gaseous OsCp2, name: bis(cyclopentadienyl)osmium by ωB97M-V//ωB97X-D3(BJ) -> Os 5d component of the MO emptied upon vertical ionization 82 %, C 2p component of the MO emptied upon vertical ionization 17 %, r_rms of the orbital vacated on vertical ionisation 1.4 Å
Σ27 (115)[1-10] symmetric tilt grain boundary in fcc Cu by r2SCAN (remark: may depend on the cell's size) -> largest interstitial void radius, measured to the nearest nucleus 1.90 Å